Calculated properties

transition-state theory on r2SCAN+rVV10 predicts that HfCl4 adsorbed on amorphous SiO2 with Si-bound CH3 groups at an areal density of 4.1 nm⁻² (lateral cell area 1.45 nm², under 10 Pa of gas) (remark: not checked against measurements; one patch of a glass that a learned potential made; the slab may have a lower form) has a log10 of the equilibrium fractional coverage by the intact molecule, ignoring reactions (250 °C) of -4.7.